Simulation summary

| crystal | system | method | remark | result |
|---|---|---|---|---|
| amorphous InGaZnO4 | O atom (neighbours Ga at 2.04 Å (which has 5 O), In at 2.12 Å (6 O), In at 2.13 Å (5 O), In at 2.49 Å (5 O); 2.61 Å from the defect) at an O vacancy (charge +1; the missing O was bonded to 3 In and 1 Zn; nearest metals In at 2.1 Å, In at 2.3 Å, In at 2.4 Å, Zn at 2.4 Å and Zn at 3.0 Å) | r2SCAN | a learned potential made the glass; it may ionize in a larger cell; this form is never the stable one in HSE06 | s-channel spin population in the atom's projector augmented-wave sphere 0.010 electrons; on-site p spin magnetisation within the PAW radius 0.032 electrons |
| non-crystalline In-Zn oxide of metal composition In:Zn = 1:2 | O atom (neighbours Zn at 1.94 Å (which has 4 O), Zn at 1.94 Å (3 O), In at 2.28 Å (5 O), In at 2.35 Å (6 O); 2.55 Å from the defect) at an O vacancy (charge +1; the missing O was bonded to 4 Zn; nearest metals Zn at 1.9 Å, Zn at 1.9 Å, Zn at 2.0 Å, Zn at 2.4 Å and Zn at 3.4 Å) | HSE06 on r2SCAN geometries | a learned potential made the glass; it may ionize in a larger cell; this form is never the stable one in HSE06 | s-channel spin population in the atom's projector augmented-wave sphere 0.006 electrons; on-site p spin magnetisation within the PAW radius 0.044 electrons |
| amorphous Ga-Zn oxide (Ga:Zn = 2:1) | Ga atom (neighbours O at 1.78, 1.83, 1.88 and 1.90 Å; nearest metal Ga at 2.97 Å; 4.34 Å from the defect) at an O vacancy (charge +1; the missing O was bonded to 3 Ga; nearest metals Ga at 1.8 Å, Ga at 1.8 Å, Ga at 2.6 Å, Ga at 3.5 Å and Ga at 3.5 Å) | r2SCAN | a learned potential made the glass; this form is never the stable one in HSE06 | s-channel spin population in the atom's projector augmented-wave sphere 0.003 electrons; on-site p spin magnetisation within the PAW radius 0.003 electrons; local d spin magnetization in the PAW sphere 0.001 electrons |
| non-crystalline Ga-Zn oxide of metal composition Ga:Zn = 5:1 | Ga atom (neighbours O at 1.83, 1.89 and 1.90 Å; nearest metal Ga at 3.22 Å; 1.85 Å from the defect) with the most spin in its sphere at an O vacancy (charge +1; the missing O was bonded to 1 Ga and 2 Zn; nearest metals Ga at 1.9 Å, Zn at 2.3 Å, Zn at 2.5 Å, Ga at 3.3 Å and Ga at 3.5 Å) | LAK on r2SCAN geometries | a learned potential made the glass; this form is never the stable one in HSE06 | s-channel spin population in the atom's projector augmented-wave sphere 0.126 electrons; on-site p spin magnetisation within the PAW radius 0.104 electrons; local d spin magnetization in the PAW sphere 0.004 electrons |
| non-crystalline Ga-Zn oxide of metal composition Ga:Zn = 1:2 | Ga atom (neighbours O at 1.84, 1.84, 1.87 and 1.88 Å; nearest metal Ga at 3.02 Å; 2.66 Å from the defect) at interstitial H (charge 0; as H on metal; nearest metals Zn at 1.8 Å, Zn at 2.3 Å, Zn at 2.4 Å, Ga at 2.7 Å and Ga at 2.8 Å) | r2SCAN | a learned potential made the glass; the structure isn't a minimum in HSE06; this form is never the stable one in HSE06 | s-channel spin population in the atom's projector augmented-wave sphere -0.002 electrons; on-site p spin magnetisation within the PAW radius -0.004 electrons; local d spin magnetization in the PAW sphere 0.000 electrons |
| amorphous InGaZnO_x (In/Ga/Zn molar ratio 2/1/3) | Zn atom (neighbours O at 1.93, 1.93, 1.98 and 2.01 Å; nearest metal Zn at 2.84 Å; 4.86 Å from the defect) at an O vacancy (charge +1; the missing O was bonded to 1 In and 2 Zn; nearest metals In at 1.4 Å, Zn at 2.5 Å, Zn at 2.8 Å, In at 3.0 Å and Zn at 3.2 Å) | HSE06 on r2SCAN geometries | a learned potential made the glass; this form is never the stable one in HSE06 | s-channel spin population in the atom's projector augmented-wave sphere 0.004 electrons; on-site p spin magnetisation within the PAW radius 0.006 electrons; local d spin magnetization in the PAW sphere 0.002 electrons |
| non-crystalline Ga-Zn oxide of metal composition Ga:Zn = 1:5 | Zn atom (neighbours O at 1.93, 2.05, 2.12 and 2.13 Å; H at 1.70 Å; nearest metal Zn at 3.04 Å; 1.7 Å from the defect) at interstitial H (charge 0; as H on metal; nearest metals Zn at 1.7 Å, Zn at 1.7 Å, Ga at 2.9 Å, Zn at 3.0 Å and Zn at 3.1 Å) | LAK on r2SCAN geometries | a learned potential made the glass; the structure isn't a minimum in HSE06; this form is never the stable one in HSE06 | s-channel spin population in the atom's projector augmented-wave sphere -0.008 electrons; on-site p spin magnetisation within the PAW radius -0.011 electrons; local d spin magnetization in the PAW sphere 0.100 electrons |
| non-crystalline Ga-Zn oxide of metal composition Ga:Zn = 1:1 | Zn atom (neighbours O at 1.93, 1.94 and 1.97 Å; nearest metal Ga at 3.09 Å; 1.9 Å from the defect) at an O vacancy (charge +1; the missing O was bonded to 2 Ga and 1 Zn; nearest metals Ga at 1.9 Å, Zn at 1.9 Å, Ga at 2.5 Å, Zn at 3.0 Å and Ga at 3.4 Å) | LAK on r2SCAN geometries | a learned potential made the glass; this form is never the stable one in HSE06 | s-channel spin population in the atom's projector augmented-wave sphere 0.021 electrons; on-site p spin magnetisation within the PAW radius 0.034 electrons; local d spin magnetization in the PAW sphere 0.013 electrons |